First-principles data

crystal & system & functional & remark & charge state stable for all Fermi levels in the Ge band gap [e] \\
\hline
N occupying a lattice site of Ge with additional H near the interface between a film of GeO2 and its Ge(001) substrate & depth in Ge = 4.0 Å, relative to interface 1 & DFT (r2SCAN) & one site in one model; shallow levels aren't counted & 0.00 \\
oxygen vacancy near the SiO2/Ge(001) interface & mixed Ge/Si coordination (1 Ge, 1 Si), 0.7 Å inside a-SiO2 from interface 2 & HISS & one site in one model; shallow levels aren't counted & 0.00 \\
an O vacancy with added 2 F near the interface of HfO2 on Ge(001) & 0.4 Å into the amorphous HfO2 from interface 1, the upper (001) face of Ge against HfO2 & HISS & one site in one model; shallow levels aren't counted; includes a wider rearrangement of the stack & 0.00 \\